Simulation summary

Q: What does DFT (r2SCAN) give for Ni on Si's site paired with one Si vacancy in NiSi in Pnma (remark: not checked against measurements; its lowest form is Ni vacancy plus 2 × Ni on Si's site; uses lower magnetic states in which it wasn't relaxed)?
A: The binding energy Eb for Ni vacancy and 2 × Ni on Si's site (> 0 is attractive) is 1.56 eV.

Q: What does RPBE give for Si–vacancy pair on the Os sublattice in osmium monosilicide (OsSi) in Pm-3m, #221 (remark: not checked against measurements; its lowest form is 2 × Os vacancy plus Si interstitial)?
A: The binding energy Eb for 2 × Os vacancy and Si interstitial (> 0 is attractive) is 4.69 eV.

Task: estimate the r2SCAN+rVV10 result for a vacancy of S beside a vacancy of S in the same plane in free-standing monolayer WSSe (Janus 2H) (remark: not checked against measurements).
Answer: binding energy Eb for neutral defects (> 0 is attractive) 0.01 eV

Q: What does r2SCAN+rVV10 give for substitutional Cl on one S site with an adjacent S vacancy on the opposite side of free-standing monolayer 2H-MoS2 (remark: not checked against measurements)?
A: The binding energy Eb for neutral defects (> 0 is attractive) is 0.60 eV.

Task: estimate the hybrid DFT (HSE06) result for (Cl_Se–V_Se) pair, both in one Se plane, in free-standing trigonal-prismatic (2H) monolayer WSe2 (remark: not checked against measurements).
Answer: binding energy Eb for neutral defects (> 0 is attractive) 0.56 eV

Q: What does RPBE give for Ta-Si divacancy in TaSi2 in P6222 (remark: not checked against measurements)?
A: The binding energy Eb for Si vacancy and Ta vacancy (> 0 is attractive) is 0.02 eV.

Q: What does rev-vdW-DF2 give for zinc–nitrogen-vacancy complex, with zinc on the boron sublattice, in a free-standing hexagonal BN monolayer (remark: not checked against measurements)?
A: The binding energy Eb for neutral defects (> 0 is attractive) is 6.51 eV.

Q: What does DFT (PBEsol) give for Si–vacancy pair on the Rh sublattice in rhodium silicide (RhSi) in Pnma, #62 (remark: not checked against measurements)?
A: The binding energy Eb for Rh vacancy and Si on Rh's site (> 0 is attractive) is 0.47 eV.

Task: estimate the RPBE result for Pd–vacancy pair on the Al sublattice in PdAl in P2_13, #198 (remark: not checked against measurements).
Answer: binding energy Eb for Al vacancy and Pd on Al's site (> 0 is attractive) 0.23 eV

Task: estimate the DFT (PBEsol) result for Rh–vacancy pair on the Si sublattice in Rh2Si in Pnma, #62 (remark: not checked against measurements).
Answer: binding energy Eb for Si vacancy and Rh on Si's site (> 0 is attractive) 0.10 eV

Q: What does hybrid DFT (HSE06) give for the W vacancy–H adatom complex in freestanding monolayer 2H-WS2 (remark: not checked against measurements)?
A: The binding energy Eb for neutral defects (> 0 is attractive) is 2.50 eV.

Q: What does DFT (PBEsol) give for Mo–Al vacancy pair in Mo3Al in Pm-3n, #223 (remark: not checked against measurements)?
A: The binding energy Eb for Al vacancy and Mo vacancy (> 0 is attractive) is -0.05 eV.

Task: estimate the DFT (PBEsol) result for Al–vacancy pair on the Y sublattice in Al3Y in P6_3/mmc, #194 (remark: not checked against measurements).
Answer: binding energy Eb for Y vacancy and Al on Y's site (> 0 is attractive) 0.13 eV

Task: estimate the hybrid DFT (HSE06) result for O on Se's site beside a vacancy of Se in the same plane in free-standing monolayer 2H-MoSe2 (remark: not checked against measurements).
Answer: binding energy Eb for neutral defects (> 0 is attractive) 0.03 eV

Task: estimate the r2SCAN+rVV10 result for vacancy–substitutional complex V_Te–Ti_Mo in a freestanding 2H-MoTe2 sheet (remark: not checked against measurements).
Answer: binding energy Eb for neutral defects (> 0 is attractive) 0.31 eV

Task: estimate the DFT (PBEsol) result for Ca on Al's site paired with one Al vacancy in Al4Ca in I4/mmm (remark: not checked against measurements).
Answer: binding energy Eb for Al vacancy and Ca on Al's site (> 0 is attractive) 1.32 eV